SrAu5 (P6/mmm) (on the lattice of SrPt5) was studied in DFT-PBEsol, where its ρλ figure of merit for c-axis transport equals 9.114 10⁻¹⁶ Ω m².